interstitial Fe in amorphous InGaZnO₄, charge +3, mean over cells' lowest sites by r2SCAN (remark: this method missed its lab check; a learned potential made the glass) -> nearest-neighbor distance of Fe 1.89 Å